Calculated properties

[LAK on r2SCAN geometries] AlN (P63mc) with O on 6.25% of the N sites (3.0×10²¹ cm⁻³), periodic array of neutral dopants, at the undoped r2SCAN lattice, no spin-orbit coupling (remark: the same calculation in HSE06 missed its lab check): calculated carrier-induced bandgap shift at matched electron density (undoped host, uniform neutralising background) = -0.091 eV
[r²SCAN] oxygen vacancy with 2 incorporated hydrogen atoms near the interface of amorphous La2O3 on amorphous SiO2, 6.0 Å into the amorphous SiO2 from interface 1 (remark: one site in one model; this method missed its lab check): equilibrium Si-H bond length, charge state 0 = 1.463 Å, harmonic Si–H stretching wavenumber in charge state 0 = 2326 1/cm, anharmonic Si–H stretching frequency, charge state 0 = 2262 1/cm, harmonic ν̃(Si–D) for defect charge 0 = 1674 1/cm, anharmonic ν(Si-D), q = 0 = 1640 1/cm
[r²SCAN] zinc-blende GaP (F-43m), arsenic interstitial defect (remark: the spin is unsure; a lower state may be missing; the guest may have taken a host atom's site): As local moment for q = 0 (PAW sphere) = 0.02 μ_B
[transition-state theory on HSE06//r2SCAN+rVV10 with r2SCAN+rVV10's prefactor] single Na adatom on the bare anatase TiO2(101) surface (remark: the same calculation in r2SCAN+rVV10 missed its lab check on barriers; the program warned about an electronic state): rate constant k_hop(25 °C) per path, easiest direction = 240 s⁻¹, rate constant k_hop(100 °C) per path, easiest direction = 27000 s⁻¹, rate constant k_hop(250 °C) per path, easiest direction = 5.8e+06 s⁻¹, rate constant k_hop(400 °C) per path, easiest direction = 1.1e+08 s⁻¹
[rev-vdW-DF2] WBr5 on Si-terminated tetragonal WSi2(112) in the presence of preadsorbed iodine (5.6 × 10¹⁴ atoms/cm²), 1.24 nm² cell (remark: this method missed its lab check on clean surfaces; the surface itself rearranges; the layer has a lower arrangement that the search missed; may include a further rebuilding of the surface): energy of adsorption (negative = exothermic) = -0.60 eV
[DD-r2SCAN] sinoite (Si2N2O), nitrogen-on-oxygen antisite, net spin 1 μB at charge 0 and 0 μB at charge -1 (remark: such values missed their lab check): PL band width W(0 K) for electron capture by the 0 state = 0.69 eV, PL FWHM (0 K, hole capture, initial charge -1) = 0.67 eV
[r2SCAN+rVV10] a-Si3N4 with 4.3 NH2/nm² and 4.3 NH/nm², etch step (*N)3Si(NH2) + HCl(g) → (*N)3SiCl + NH3(g) (HCl replacing NH2), at the Si that starts bonded to N at 1.72, N at 1.75, N at 1.77 and N at 1.77 Å, whose 1.72 Å bond breaks, 1.16 nm² cell (remark: a proton is already shared or passed in the adsorbed state; one patch of a glass that a learned potential made; one site of one small amorphous model; the surface is metastable, as it has a lower form): ΔZPE for reactant adsorption = 0.18 eV
[optB88-vdW//rev-vdW-DF2] H2O adsorbed on a (111) rhodium surface already carrying 1.9 acetylacetonate groups per square nanometer, 1.57 nm² cell, acac: acetylacetonate (remark: the same calculation in rev-vdW-DF2 missed its lab check on clean surfaces; the clean surface's cell may differ in width): shift in adsorption energy vs. the clean surface (positive if weaker) = -0.32 eV
[r²SCAN] Mg1 Se4 Zn3 (P-43m), substitutional vanadium on the magnesium site, an ordered alloy: unpaired electron number in the q = +1 state = 2, unpaired electron number in the q = 0 state = 3, V local moment for q = +1 (PAW sphere) = 1.94 μ_B, V local moment for q = 0 (PAW sphere) = 2.54 μ_B
[harmonic transition-state theory on RPBE//rev-vdW-DF2] SiHCl3* dissociation into SiHCl2* and Cl* on Si-terminated CoSi2(111) with 5.4 preadsorbed Co atoms per nm², 1.12 nm² cell (remark: the program warned about an electronic state; DFT didn't follow the whole path): log10(k_rev/s⁻¹) at 300 °C, per site at unit coverages = -3.1, log10 of the reactive sticking coefficient at 300 °C = -8.3
[PBEsol on HSE06 geometries] monoclinic HfO2, substitutional selenium on the oxygen site, charge +1, spin 1/2, on the O site with 3 Hf at a mean 2.08 Å, about C1 symmetry, nucleus: O with 4 Hf at 2.13 to 2.32 Å, 2.93 Å from the atom with the most spin (remark: this charge is never the stable one): a_iso(¹⁷O) = -8.28 MHz, anisotropic ¹⁷O hyperfine coupling constant b (A∥ = a + 2b) = -3.05 MHz, C_Q(¹⁷O) = -0.94 MHz, net unpaired spin inside the atomic Voronoi polyhedron = 0.021 electrons
[HSE06] polar Pca2₁ phase of ZrO2 with 6.25 cat.% Eu and compensating vacancies on 1.56% of O sites, stress-free, one quasi-random Zr30Eu2O63 cell: mean static relative permittivity at constant strain = 26.5, clamped static relative permittivity along a (long axis) = 21.0, κ along b (static, fixed strain) = 27.1, low-frequency dielectric constant along [001], the polar axis, at constant strain = 31.5